DFT results

compound; system; functional; remark; result
hydroxylated α-cristobalite SiO₂(101) (single silanols, 4.9 OH/nm²); "band of the antisymmetric deformation of CH3 bonded to C (mixed with the scissor of CH2 bonded to two C; 2 modes per cell) at the reacting site after the step O-H* + Si(nPr)Cl3 → O-Si(nPr)Cl2* + HCl, lateral cell size 1.6 nm²"; GGA-PBEsol; "not checked against measurements; the product may have lower forms"; surface-normal component of the infrared intensity per cell 8.5 km/mol
Si(100)-(2×1) surface made up of H–Si–Si–NH₂ dimers with all NH₂ groups on one side of the row; band of the antisymmetric N-H stretch of NH2 bonded to Si (4 modes per cell), lateral cell size 1.2 nm²; GGA-PBEsol; "not checked against measurements; rough, from few k-points"; absolute IR intensity A per cell (E ∥ surface, both directions summed) 270 km/mol